First-principles data

We ran r²SCAN+rVV10 on PdSeS (P2<sub>1</sub>2<sub>1</sub>2<sub>1</sub>) and found that its K<sub>0</sub> is 49 GPa.
We ran DFT-r2SCAN on Hf3B3N (R-3m) and found that its K<sub>0</sub> is 242 GPa.
When NaC<sub>4</sub> (Immm) is calculated with r²SCAN+rVV10, the K<sub>0</sub> is 72 GPa.
When TiFeCoAl (F-43m) is calculated with DFT-r2SCAN, the K<sub>0</sub> is 207 GPa.
We ran DFT-r2SCAN on Fe<sub>3</sub>Co<sub>2</sub> (I4/mmm) and found that its K<sub>0</sub> is 196 GPa.
When MgNb<sub>2</sub>N<sub>3</sub> (P6<sub>3</sub>/mmc) is calculated with DFT-r2SCAN, the K<sub>0</sub> is 258 GPa.
When Tl2MgS4 (Fd-3m) is calculated with r²SCAN+rVV10, the K<sub>0</sub> is 65 GPa.
When Al3B8 (P6/mmm) is calculated with DFT-r2SCAN, the K<sub>0</sub> is 184 GPa.
When CrVO2(OH)2 (Pmn21) is calculated with r²SCAN+rVV10, the K<sub>0</sub> is 143 GPa.
We ran DFT-r2SCAN on half-Heusler ZrNiGe and found that its K<sub>0</sub> is 150 GPa.
We ran DFT-r2SCAN on Ca<sub>2</sub>PdH<sub>4</sub> (Pnma) and found that its K<sub>0</sub> is 58 GPa.
We ran DFT-r2SCAN on CaGeN<sub>2</sub> (I-42d) and found that its K<sub>0</sub> is 126 GPa.